Compound	Symmetry	Theory	Bulk modulus [GPa]
GaIr₂Ti	I4/mmm	PET-OMat-S (machine-learned potential)	226